With r²SCAN (free layers: 2, k points: 12, layers: 4), we obtain for oxygen on a monolayer of Rh on Ir(111) a differential O adsorption energy from 1/2 to 1 ML of -1.03 eV.

Calculations on O/Nb(1 ML)/W(110) with the mean of r²SCAN and BEEF-vdW yield a differential O adsorption energy from 1/2 to 1 ML of -3.59 eV and a surface–subsurface layer swap energy with adsorbed O of 0.55 eV/atom.

With the mean of r²SCAN and BEEF-vdW, we obtain for atomic oxygen on the Pt monolayer supported on Pd(111) at a strain of +4% a differential O adsorption energy from 1/2 to 1 ML of 0.07 eV and a surface–subsurface layer swap energy with adsorbed O of -0.078 eV/atom.